First-principles data

Within r²SCAN on r²SCAN+rVV10 geometries, a C atom (in CHCoO2; bonded to H, 2 O and Co) of the adsorbed product of the step O-Co(C5H5)* + HCOOH → O-Co(O2CH)* + CpH (earlier: CoCp2 binds at O-H and loses Cp as CpH) on (101) surface of α-cristobalite SiO2 with a single-silanol density of 4.9 nm⁻² (0.61 nm⁻² coverage) (remark: the product may have lower forms; less sure, as electrons probably drifted into a level that the hole pulls down) is found to have an atoms-in-molecules (AIM) charge on C with the core vacancy present and its charge counted of 0.44 e, a spin moment on the carbon atom in the core-hole final state of -0.11 μ_B and an increase in the adsorbate's Bader electron population with the core hole (an overestimate of the charge transfer) of 0.29.